Computed values

Task: estimate the RPA@r²SCAN result for SnGeC2 (Amm2).
Answer: GeC–SnC mixing energy (Cmmm endmembers as reference) 44.67 meV per atom

Q: What does PET-OMat-S (machine-learned potential) give for ordered Sn0.75Ge0.25C (No. 8)?
A: The GeC–SnC mixing energy (Cmmm endmembers as reference) is 23.31 meV per atom.